Calculations on PbTiCSn (space group P3m1) (at a pressure of 4 GPa) with rev-vdW-DF2 yield a calculated E_gap of 0.00 eV.